Computed values

The (111) surface plane of CsCl-type DyZn was studied in r2SCAN, where its surface energy equals 1.29 J/m^2.